DFT results

HSE06 gives TaY2P3O (space group Immm) (remark: without LO-TO splitting) a maximum zone-center phonon frequency (no LO-TO splitting) of 523 cm⁻¹.
PBEsol gives Al2CuRh3 (space group P3m1) (remark: without LO-TO splitting) a maximum zone-center phonon frequency (no LO-TO splitting) of 399 cm⁻¹.
MACE-MPA-0 (machine-learned potential) gives ZrNi3Ge4 (space group Pm) (remark: without LO-TO splitting) a maximum zone-center phonon frequency (no LO-TO splitting) of 252 cm⁻¹.
PBEsol gives AlMgCsP2 (space group C2/m) (remark: without LO-TO splitting) a maximum zone-center phonon frequency (no LO-TO splitting) of 420 cm⁻¹.
LDA gives Na2SnI4 (space group Cmmm) (remark: without LO-TO splitting) a maximum zone-center phonon frequency (no LO-TO splitting) of 179 cm⁻¹.
PBEsol predicts that NbRuCoAl (space group Pmmm) (remark: without LO-TO splitting) has a maximum zone-center phonon frequency (no LO-TO splitting) of 373 cm⁻¹.
PET-OMat-S (machine-learned potential) predicts that Al2Ni3PdTi2 (space group P3m1) (remark: without LO-TO splitting) has a maximum zone-center phonon frequency (no LO-TO splitting) of 364 cm⁻¹.
PBEsol gives Ag2Sb2MnS6 (space group C2/m) (remark: without LO-TO splitting) a maximum zone-center phonon frequency (no LO-TO splitting) of 292 cm⁻¹.
r²SCAN predicts that WMoCo8Al2 (space group P3m1) (remark: doubtful; without LO-TO splitting) has a maximum zone-center phonon frequency (no LO-TO splitting) of 390 cm⁻¹.
SevenNet-l3i5 (machine-learned potential) gives PdPt4 (space group C2/m) (remark: without LO-TO splitting) a maximum zone-center phonon frequency (no LO-TO splitting) of 180 cm⁻¹.
PET-OMat-S (machine-learned potential) gives Sn8Au2Pd3Co (space group Pm) (remark: without LO-TO splitting) a maximum zone-center phonon frequency (no LO-TO splitting) of 192 cm⁻¹.
PET-OMAD-S (machine-learned potential) gives InAu3Mg4 (space group R-3m) (remark: without LO-TO splitting) a maximum zone-center phonon frequency (no LO-TO splitting) of 246 cm⁻¹.